DFT results

According to DFT-LDA, RbKC2O2 (Cmcm) (-1.5% uniaxial strain along [010]) (remark: doubtful) has a hole mass (harmonic mean over directions) of 2.470 m_e.